{"compound": "Cd4SSe2Te", "space_group": "P3m1", "system": "+2% biaxial strain in the (0001) plane", "method": "Stillinger-Weber (force field)", "lowest q = 0 optical phonon frequency ν_opt (minus sign if imaginary) [cm⁻¹]": 46.07}